Simulation summary

With LDA (VWN), we obtain for RuPd2NiSi4 (space group Pm) (+2.4% uniaxial strain along [100]) a density of states within about 0.2 eV of the Fermi energy of 0.234 states/eV per atom.
Calculations on Ta2NbVO10 (space group Pm) with PBE yield a heat of formation of -2.66 eV per atom.
Calculations on VCoSi (space group F-43m) (+2% biaxial strain in the (001) plane) with GW (G₀W₀@PBE) yield a calculated energy band gap of 0.73 eV.
Calculations on RbNa₃F₄ (space group Cmmm) with PBE yield a unit-cell parameter a of 7.122 Å, a unit cell dimension b of 10.03 Å, a length of lattice vector c of 3.520 Å, a ρ_calc of 3.042 g/cm3 and a nearest-neighbor distance averaged over all atoms of 2.429 Å.
Calculations on TiMo3 (space group Cmmm) with EAM (force field) yield a mean atomic volume of 16.0 Å³/atom.
Calculations on MoW₃Se₄Te₄ (space group Pmm2) ((010) biaxial strain, ε = -1.5%) with PBE+D3(BJ) yield a calculated energy band gap of 0.66 eV.
Calculations on a sheet of InOCl with PBEsol yield a CBM depth below vacuum of 4.91 eV.
Calculations on a sheet of Hf₂TiS₄Se₂ with WC yield a CBM depth below vacuum of 5.47 eV.